α-cristobalite SiO₂(101) surface with 4.9 single silanol groups per nm², band of the symmetric Si-N stretch of N bonded to two C and Si (one mode per cell) at the reacting site after the step O-H* + SiMe2(NMe2)2 → O-SiMe(NMe2)2* + CH4, 1.6 nm² cell; rev-vdW-DF2 (remark: such values missed their lab check in r2SCAN+rVV10; the product may have lower forms; less sure, as it couples to atoms that were held); harmonic normal-mode frequency: 555 1/cm
CH₂OH(ads) → CHOH(ads) + H(ads) on the Ir(211) surface; harmonic transition-state theory on rev-vdW-DF2 (remark: this method missed its lab check on barriers; no saddle, as the path falls straight to the products); log10(kf/s⁻¹) at 200 °C: 11.7; log10(kf/s⁻¹) at 300 °C: 11.9; log10(kf/s⁻¹) at 400 °C: 12.0; log10(k_rev/s⁻¹) at 300 °C, per site at unit coverages: 5.7
Zn-Si co-doped h-BN-like GaN (12.5% Zn, 12.5% Si of cation sites), constrained to be planar, stress-free, one quasi-random Ga36Zn6Si6N48 cell; r2SCAN (remark: not checked against measurements); energy relative to the wurtzite-type (B4) structure: 471.3 meV per formula unit
gas-phase electron–OsOCl₂ collision process yielding the OsOCl⁺ fragment ion, a neutral Cl atom and 2 free electrons; PBE0-D3(BJ)//ωB97X-D3(BJ) (remark: not checked against measurements; includes a large, rough spin-orbit shift; a ground state's spin is unsure); thermodynamic threshold energy at 0 K: 13.07 eV
bare W(110) slab, bis(tert-butylimido)bis(dimethylamido)molybdenum adsorbed on a full inhibitor layer of bis(dimethylamino)dimethylsilane (bound by SiMe2(NMe2)2 → SiC4H12N* + C2H6N*; 1.3 per nm²), 1.48 nm² cell; r²SCAN+rVV10; minimum molecule–inhibitor H–H distance: 2.11 Å; vertical distance of the precursor's Mo above the undisturbed layer's highest heavy atom: 3.9 Å; total Bader charge of the adsorbed molecule: 0.00 e
CCCHCHCHCHCHO(ads) → CHCHCHCHCHCC(ads) + O(ads) on the Cu(111) surface; rev-vdW-DF2; C-O bond length in the transition state (breaking bond): 1.96 Å; magnitude of the imaginary frequency at the transition state in the rigid-slab approximation: 346 1/cm; total net Bader charge of the adsorbed species in the TS geometry: -1.41 e; ZPVE correction to the forward barrier height: -0.06 eV
EtCp/Ru(101̄5), 1.69 nm² cell; rev-vdW-DF2; work function of the adsorbate-covered surface at 0.6 per nm²: 4.40 eV; Bader net charge per adsorbed species (mean) at 0.6/nm²: -0.24 e; work function of the adsorbate-covered surface at 1.2 per nm²: 3.96 eV; Bader net charge per adsorbed species (mean) at 1.2/nm²: -0.35 e; work function of the adsorbate-covered surface at 1.8 per nm²: 3.80 eV; Bader net charge per adsorbed species (mean) at 1.8/nm²: -0.36 e
gaseous CF3CF2CH3⁻, doublet, much stretched, anion of: 1,1,1,2,2-pentafluoropropane; ωB97X-D3(BJ) (remark: the ion is at best metastable); least positive fluorine partial atomic charge (Hirshfeld): -0.59 e; most positive Hirshfeld charge on a single F atom: -0.10 e; minimum Hirshfeld spin population on any F atom: 0.01; maximum Hirshfeld atomic spin population for F: 0.20
gas-phase reaction GaMe2(iBu) → GaMe2 + iBu; PBE0-D3(BJ) (remark: not checked against measurements); BDE at 298 K: 290.1 kJ/mol; ΔrS(298 K, 1 bar): 179 J/(mol K)
amorphous Al2O3 with 7.2 F per nm², etch step *AlF2 + *O + HF(g) + H2O(g) → *AlF2-F + *O-H + H2O(g) (HF splitting its H-F bond over AlF2 and O, with H2O as the proton's relay), at a site with one Al that starts bonded to F at 1.65, F at 1.72, O at 1.79 and O at 1.82 Å, 1.11 nm² cell; r²SCAN+rVV10 (remark: one patch of a glass that a learned potential made; one site of one small amorphous model; the surface is metastable, as it has a lower form); E_HOMO (slab, before reaction, vs. vacuum): -8.38 eV; E_LUMO (slab, before reaction, vs. vacuum): -3.91 eV
a-InGaZnO (In:Ga:Zn = 1:3:6), O atom (bonded to 3 Ga; 2.90 Å from the defect) at an O vacancy holding two H (charge +2; as one H on metal and a hydroxyl; the missing O was bonded to 1 Ga and 3 Zn; nearest metals Ga at 1.8 Å, Zn at 2.1 Å, Zn at 2.3 Å, Zn at 2.8 Å and Zn at 3.3 Å); r2SCAN (remark: not checked against measurements; a learned potential made the glass; the structure isn't a minimum in HSE06; without the cell's charged background, about 0.2 eV higher per unit of positive charge; with the core hole its sign may differ); initial-state ΔBE(O 1s) vs. the O mean in the defect-free film: 0.72 eV; ΔEB(O 1s, initial state) with respect to the same site in the defect-free cell: -0.04 eV
outward diffusion of B at the Ru/Si-terminated CsCl-type RuSi(110) surface, 1.4 B atoms/nm², from its most stable site up to 2.15 Å deep to that on the surface; RPBE + harmonic transition-state theory on rescaled rev-vdW-DF2 geometries and vibrations (remark: not checked against measurements; a host atom moved far off its site); log₁₀[k(200 °C)/s⁻¹]: 12.7; log₁₀[k(300 °C)/s⁻¹]: 12.7; log₁₀[k(400 °C)/s⁻¹]: 12.7
a-HfO₂ with an OH site density of 6.7 sites/nm², reaction PhCOOH → C7H5O2* + H* (by O-H scission; PhCOOH = benzoic acid), 1.19 nm² cell, gas at 10 Pa; transition-state theory on HSE06-D3(BJ)//r²SCAN+rVV10 (remark: r2SCAN+rVV10 missed its lab check on sticking probabilities; no saddle was found; one patch of a glass that a learned potential made; other bonds change too; the product can fall back, so it assumes a further step that takes 1 s); base-10 logarithm of the per-site net rate in s⁻¹ at 150 °C, assuming no competing reactions: -2.5; base-10 logarithm of the per-site net rate in s⁻¹ at 250 °C, assuming no competing reactions: -2.0; base-10 logarithm of the per-site net rate in s⁻¹ at 350 °C, assuming no competing reactions: -2.0; base-10 logarithm of the per-site net rate in s⁻¹ at 450 °C, assuming no competing reactions: -3.4
gas-phase dissociative electron attachment e⁻ + NHEt → NEt + H⁻, parent molecule: ethylaminyl radical; CCSD(T)//ωB97X-D3(BJ) (remark: not checked against measurements); thermodynamic threshold energy at 0 K: 2.91 eV
low-density a-InGaZnO₄ (ρ = 4.75 g/cm³), O atom (bonded to 1 In, 1 Ga and 2 Zn at 1.90 to 2.17 Å), defect-free, quenched sample 8; HSE06 on r²SCAN geometries (remark: such values missed their lab check; a learned potential made the glass; the sign means little, as η is near 1); ¹⁷O NMR quadrupolar coupling parameter C_Q: -2.47 MHz
monoclinic (P21/c) HfO2 with Mn on 6.25% of the cation sites and compensating vacancies on 3.12% of the O sites, stress-free, one quasi-random Hf30Mn2O62 cell; r²SCAN+rVV10; effective coordination number around Mn: 5.7; d_mean(Mn), bond length: 2.155 Å; effective coordination number around Hf: 6.6; d_mean(Hf), bond length: 2.119 Å; effective coordination number around O: 3.4; d_mean(O), bond length: 2.122 Å